First-principles data

CuV₂Se₄ (C2/m)
functional: r2SCAN
mean distance d_avg of the 6 nearest atoms from the V site: 2.524 angstrom

HfZr₂VTe₈ (C2/m)
functional: r2SCAN+rVV10
mean distance d_avg of the 6 nearest atoms from the V site: 2.786 angstrom

Hf₅VC₆ (C2/m)
functional: r2SCAN
mean distance d_avg of the 6 nearest atoms from the V site: 2.224 angstrom

VMo₃S₇Se (Cm)
functional: r2SCAN+D3(BJ)
mean distance d_avg of the 6 nearest atoms from the V site: 2.350 angstrom

VPtS₄ (P2/m)
functional: rev-vdW-DF2
mean distance d_avg of the 6 nearest atoms from the V site: 2.385 angstrom

ordered Hf₀.₅Zr₀.₅VSeTe₃ (Pm)
functional: rev-vdW-DF2
mean distance d_avg of the 6 nearest atoms from the V site: 2.687 angstrom

VSnTeS2Se (Cm)
functional: r2SCAN+rVV10
mean distance d_avg of the 6 nearest atoms from the V site: 2.551 angstrom